DFT results

CI3F3Ge [C2/m]
functional: r²SCAN+D3(BJ)
volume: 30.3 Å3/atom

B2Br3I3 [P-6], at 3 GPa
functional: r²SCAN+rVV10
calculated band gap: 2.54 eV

Pt5Co2Sn [I4/mmm]
functional: HSE06
calculated band gap: 0.00 eV

ZnAl2GeO6 [P-3m1]
functional: HSE06+D3(BJ)
calculated band gap: 0.64 eV

Pb2AgCuS2F2 [P-4m2]
functional: HSE06
volume: 18.3 Å3/atom

C26H18Se2 [P-1], at 2 GPa
functional: HSE06+D3(BJ)
remark: doubtful: the cell isn't fully relaxed
calculated min. direct gap: 2.562 eV
directionally averaged hole effective mass (harmonic mean): 2.737 m_0

Mg2Pb2ZnSe5 [Imm2]
functional: PBEsol
lowest zone-center optical phonon frequency (negative if imaginary): -34.73 cm⁻¹

Sn2Ge2SeTe3 [Cm]
functional: PBEsol
volume: 27.6 Å3/atom

Hf4Fe4Ir2Rh2AlIn3 [Fmm2]
functional: PBEsol
electronic density of states near the Fermi level (within about 0.4 eV): 0.398 states/eV per atom

Ca3Bi3As2PS3 [Cm]
functional: PBEsol
m_e*: 0.41 m_0

Sn2PtS6 [P-3m1]
functional: PET-OMat-S+D3(BJ) (machine-learned potential)
compression modulus: 42 GPa

PtPdAgIn [Pmmm]
functional: WC
remark: doubtful
average electron speed at the Fermi level: 5.800 10⁵ m/s